First-principles data

Crystal; Symmetry; System; Functional; Ionization potential [eV]
AgTe4; C2; (20-1) surface; r²SCAN+rVV10; 4.6
orthorhombic LaAsS; Pnma; (100) facet; r²SCAN+D4; 5.2